Computed values

crystal  system  theory  remark  result
HF(aq) cleavage of the B-O linkage in [B(OH)3-OSiH3]⁻, a cluster representing borosilicate glass  dissociative mechanism, 3 additional explicit waters, etchant concentration 1 mol/L  ωB97M-V/C-PCM//B3LYP-D4  this method missed its lab check  Gibbs energy barrier at 25 °C (largest rise from the reactants or any minimum reached first) 37.9 kJ/mol; log10 of the Eyring rate per bond in s⁻¹ (25 °C, 1 mol/L of etchant) 6.2
reaction in water of the OH⁻ anion with the silicon nitride model compound SiF3-NHSiH3 to break the Si–N bond  no further explicit solvent waters, etchant at 1 M, associative pathway  ωB97M-V/SMD//B3LYP-D4  this method missed its lab check; with so few waters the barrier may be far off; ωB97M-V's Si-N barriers are far below those from measured etch rates  Gibbs energy barrier at 25 °C (largest rise from the reactants or any minimum reached first) 117.7 kJ/mol; log10 of the Eyring rate per bond in s⁻¹ (25 °C, 1 mol/L of etchant) -7.8
Hf–O cleavage reaction Hf(OSiH3)2(OH)–OSiH3 + H2O2 in water (hafnium silicate cluster model, O–O bond unbroken)  3 additional explicit H₂O, etchant at 1 mol L⁻¹, path starting with binding of the new group at the metal center  r2SCAN-D4/SMD//B3LYP-D4  this method missed its lab check; the metal has fewer neighbors than in many solids, so may react far more easily than its film; the metal may hold too few waters; ωB97M-V's barriers on metals are below measured ones; forms with a further bridge, which can be much lower, were left out  Gibbs energy barrier at 25 °C (largest rise from the reactants or any minimum reached first) 50.4 kJ/mol; log10 of the Eyring rate per bond in s⁻¹ (25 °C, 1 mol/L of etchant) 4.0
Si–H bond-breaking reaction of the model silicon cluster Si(SiH3)2F-H with NH2O⁻ in water  3 additional explicit water molecules, 1 M etchant, associative mechanism  PBE0-D3(BJ)/SMD//B3LYP-D4  this method missed its lab check  Gibbs energy barrier at 25 °C (largest rise from the reactants or any minimum reached first, even off the path) 66.7 kJ/mol; log10 of the Eyring rate per bond in s⁻¹ (25 °C, 1 mol/L of etchant) 1.1
the aqueous cleavage of the B-N bond of B(NH2)(OH)-NHB(NH2)2 (a cluster model of boron nitride) by HF  3 further explicit waters, etchant at 1 mol/L, associative path  ωB97M-V/SMD//B3LYP-D4  this method missed its lab check; probably overstates the barrier, as another protonated group would leave first  Gibbs energy barrier at 25 °C (largest rise from the reactants or any minimum reached first) 38.6 kJ/mol; log10 of the Eyring rate per bond in s⁻¹ (25 °C, 1 mol/L of etchant) 6.0
aqueous oxidation of the Si-H bond of Si-H on the dimer of a nine-atom cage cut from Si(100) and capped with H (a cluster model of silicon) by ClO⁻  1 M etchant, +3 explicit H2O, multi-step oxidation  ωB97M-V/C-PCM//B3LYP-D4  this method missed its lab check; only the oxidant's O transfer was searched, and its Cl transfer may be much faster  Gibbs energy barrier at 25 °C (largest rise from the reactants or any minimum reached first) 87.9 kJ/mol; log10 of the Eyring rate per bond in s⁻¹ (25 °C, 1 mol/L of etchant) -2.6
Hf(OH)3-OHf(OH)3 + HF2⁻ + NH4⁺ reaction (aqueous, Hf-O cleavage, HfO2 cluster model)  1 M preassembled etchant plus 3 more explicit water molecules, initial binding of the incoming ligand at the metal, not the lowest channel identified  ωB97M-V/SMD//B3LYP-D4  this method missed its lab check; the metal has fewer neighbors than in many solids, so may react far more easily than its film; the metal may hold too few waters; ωB97M-V's barriers on metals are below measured ones; forms with a further bridge, which can be much lower, were left out  Gibbs energy barrier at 25 °C (largest rise from the reactants or any minimum reached first) 52.7 kJ/mol
wet-etch step in which HF in water breaks the Al-O bond of the Al2O3 cluster model Al(OH)F(H2O)-OAl(OH)2(H2O)  3 additional explicit H₂O, etchant at 1 mol L⁻¹, path starting with binding of the new group at the metal center  r2SCAN-D4/SMD//B3LYP-D4  this method missed its lab check; the metal has fewer neighbors than in many solids, so may react far more easily than its film; the metal may hold too few waters; ωB97M-V's barriers on metals are below measured ones; forms with a further bridge, which can be much lower, were left out  Gibbs energy barrier at 25 °C (largest rise from the reactants or any minimum reached first) 45.9 kJ/mol; log10 of the Eyring rate per bond in s⁻¹ (25 °C, 1 mol/L of etchant) 4.7
oxidation of the Si–Ge bond in the SiGe cluster model SiH2(GeH3)-GeH3 by HOCl in aqueous solution  concerted oxidation with 3 additional explicit waters, etchant concentration 1 mol L⁻¹  LC-ωPBE-D3(BJ)/SMD//B3LYP-D4  this method missed its lab check; only the oxidant's O transfer was searched, and its Cl transfer may be much faster; ωB97M-V's barriers for Ge and SiGe are far above those from measured etch rates  Gibbs energy barrier at 25 °C (largest rise from the reactants or any minimum reached first) 122.9 kJ/mol; log10 of the Eyring rate per bond in s⁻¹ (25 °C, 1 mol/L of etchant) -8.7
aqueous-phase hydrolysis of the Sn-O linkage by water in the Sn(OH)3-OSn(OH)3 cluster representing SnO2  hydrolysis in pure water, 3 additional explicit water molecules  ωB97M-V/C-PCM//B3LYP-D4  this method missed its lab check; the metal has fewer neighbors than in many solids, so may react far more easily than its film; the metal may hold too few waters; ωB97M-V's barriers on metals are below measured ones; forms with a further bridge, which can be much lower, were left out  Gibbs energy barrier at 25 °C (largest rise from the reactants or any minimum reached first) 48.2 kJ/mol; log10 of the Eyring rate per bond in s⁻¹ (25 °C, in pure water) 4.4
the aqueous cleavage of the Sn-O bond of Sn(OH)3-OIn(OH)2(H2O) (a cluster model of an oxide of In, Ga, Zn or Sn, such as IGZO or ITO) by H3PO4  3 further explicit waters, etchant at 1 mol/L, a path on which the metal first binds the new group  PBE0-D3(BJ)/SMD//B3LYP-D4  this method missed its lab check; the metal has fewer neighbors than in many solids, so may react far more easily than its film; the metal may hold too few waters; ωB97M-V's barriers on metals are below measured ones; forms with a further bridge, which can be much lower, were left out  Gibbs energy barrier at 25 °C (largest rise from the reactants or any minimum reached first, even off the path) 60.4 kJ/mol; log10 of the Eyring rate per bond in s⁻¹ (25 °C, 1 mol/L of etchant) 2.2
aqueous-phase reaction SiH3-SiH3 + NH2O⁻ (Si–Si cleavage, Si cluster model)  3 additional explicit water molecules, 1 M etchant, associative mechanism  ωB97M-V/C-PCM//B3LYP-D4  this method missed its lab check  Gibbs energy barrier at 25 °C (largest rise from the reactants or any minimum reached first) 32.8 kJ/mol; log10 of the Eyring rate per bond in s⁻¹ (25 °C, 1 mol/L of etchant) 7.0
aqueous cleavage of the Si-N bond of Si(OPO(OH)2)(OH)2-NHSiH3 (a cluster model of nitride in phosphoric acid) by water (helped by NH3)  3 additional explicit water molecules, 1 M etchant, associative mechanism  PBE0-D3(BJ)/SMD//B3LYP-D4  this method missed its lab check; ωB97M-V's Si-N barriers are far below those from measured etch rates  Gibbs energy barrier at 25 °C (largest rise from the reactants or any minimum reached first) 57.0 kJ/mol; log10 of the Eyring rate per bond in s⁻¹ (25 °C, 1 mol/L of etchant) 2.8
aqueous-phase Ge-O bond scission by HCl in the SiGe oxide model cluster Ge(OH)F2-OSiH3  3 additional explicit water molecules, 1 M preassociated etchant, alternative associative pathway, not the lowest path found  PBE0-D3(BJ)/SMD//B3LYP-D4  this method missed its lab check  Gibbs energy barrier at 25 °C (largest rise from the reactants or any minimum reached first) 42.6 kJ/mol
aqueous oxidation of the Ge-H bond of Ge(SiH3)3-H (a SiGe cluster model) by H2O2 with HCl  concerted oxidation pathway, 3 extra explicit waters, 1 mol L⁻¹ pre-associated etchant  PBE0-D3(BJ)/SMD//B3LYP-D4  this method missed its lab check; ωB97M-V's barriers for Ge and SiGe are far above those from measured etch rates  Gibbs energy barrier at 25 °C (largest rise from the reactants or any minimum reached first) 105.1 kJ/mol; log10 of the Eyring rate per bond in s⁻¹ (25 °C, 1 mol/L of preassociated etchant) -5.6
the aqueous cleavage of the W-N bond of WO2(OH)-NHWO2OH (a cluster model of the oxidised surface of a nitride of W) by HF  3 further explicit waters, etchant at 1 mol/L, a path on which the metal first binds the new group  ωB97M-V/C-PCM//B3LYP-D4  this method missed its lab check; the metal has fewer neighbors than in many solids, so may react far more easily than its film; the metal may hold too few waters; ωB97M-V's barriers on metals are below measured ones; forms with a further bridge, which can be much lower, were left out  Gibbs energy barrier at 25 °C (largest rise from the reactants or any minimum reached first) 0.0 kJ/mol; log10 of the Eyring rate per bond in s⁻¹ (25 °C, 1 mol/L of etchant) 12.8
the aqueous cleavage of the Si-Sn bond of SiH2(OH)-SnH3 (a cluster model of SiGeSn) by F⁻  3 further explicit waters, etchant at 1 mol/L, associative path  ωB97M-V/C-PCM//B3LYP-D4  this method missed its lab check; rough, as its top isn't a saddle  Gibbs energy barrier at 25 °C (largest rise from the reactants or any minimum reached first) 28.9 kJ/mol; log10 of the Eyring rate per bond in s⁻¹ (25 °C, 1 mol/L of etchant) 7.7
HF2⁻-induced rupture of the Si–O linkage of Si(OH)3-OH in aqueous medium  4 additional explicit water molecules, 1 M etchant, associative mechanism  r2SCAN-D4/SMD//B3LYP-D4  this method missed its lab check  Gibbs energy barrier at 25 °C (largest rise from the reactants or any minimum reached first) 41.2 kJ/mol; log10 of the Eyring rate per bond in s⁻¹ (25 °C, 1 mol/L of etchant) 5.6
wet-etch step in which H3PO4 in water breaks the Si-N bond of the SiCN cluster model SiF3-NHSi(CH3)3  3 additional explicit water molecules, 1 M etchant, associative pathway, not the lowest path found  LC-ωPBE-D3(BJ)/SMD//B3LYP-D4  this method missed its lab check; rough, as a constrained structure stands in for a saddle; ωB97M-V's Si-N barriers are far below those from measured etch rates  Gibbs energy barrier at 25 °C (largest rise from the reactants or any minimum reached first) 70.2 kJ/mol
Ge–Si bond oxidation by aqueous H2O2/HF in the GeH(OH)2-SiH3 cluster model of SiGe  3 more explicit waters, c(etchant) = 1 mol/L, etchant preassembled, oxidation in multiple steps  ωB97M-V/SMD//B3LYP-D4  this method missed its lab check; B3LYP-D4 and ωB97M-V disagree, so the saddle may be misplaced; ωB97M-V's barriers for Ge and SiGe are far above those from measured etch rates  Gibbs energy barrier at 25 °C (largest rise from the reactants or any minimum reached first) 79.3 kJ/mol; log10 of the Eyring rate per bond in s⁻¹ (25 °C, 1 mol/L of preassociated etchant) -1.1
the aqueous oxidation of the Ge-H bond of GeH2(GeH3)-H (a cluster model of germanium) by H2O2 with HF  3 further explicit waters, etchant at 1 mol/L, its parts already together, one-step oxidation  ωB97M-V/SMD//B3LYP-D4  this method missed its lab check; B3LYP-D4 and ωB97M-V disagree, so the saddle may be misplaced; probably too high, as this functional overestimates saddles with a long O-O bond; ωB97M-V's barriers for Ge and SiGe are far above those from measured etch rates  Gibbs energy barrier at 25 °C (largest rise from the reactants or any minimum reached first) 152.0 kJ/mol; log10 of the Eyring rate per bond in s⁻¹ (25 °C, 1 mol/L of preassociated etchant) -13.8
HF2⁻-mediated breaking of the Si–H bond of SiH(NH2)2–H in water (cluster model for H-rich nitride or polysilazane)  3 additional explicit water molecules, 1 M etchant, associative pathway, not the lowest path found  DLPNO-CCSD(T)/CBS//B3LYP-D4 plus ωB97M-V/SMD solvation  this method missed its lab check  Gibbs energy barrier at 25 °C (largest rise from the reactants or any minimum reached first) 106.5 kJ/mol
H2O2/HF oxidation of the Ge-Ge bond in GeH(GeH3)(OH)-GeH3, a cluster model of germanium, in water  3 more explicit waters, c(etchant) = 1 mol/L, etchant preassembled, oxidation in multiple steps  PBE0-D3(BJ)/SMD//B3LYP-D4  this method missed its lab check; ωB97M-V's barriers for Ge and SiGe are far above those from measured etch rates  Gibbs energy barrier at 25 °C (largest rise from the reactants or any minimum reached first) 123.2 kJ/mol; log10 of the Eyring rate per bond in s⁻¹ (25 °C, 1 mol/L of preassociated etchant) -8.8
the aqueous cleavage of the Si-N bond of Si(NHSiH3)(NH2)2-NH2 (a cluster model of silicon nitride) by H2F3⁻  3 further explicit waters, etchant at 1 mol/L, an alternative to the lowest path found, associative path  ωB97M-V/SMD//B3LYP-D4  this method missed its lab check; ωB97M-V's Si-N barriers are far below those from measured etch rates  Gibbs energy barrier at 25 °C (largest rise from the reactants or any minimum reached first) 23.2 kJ/mol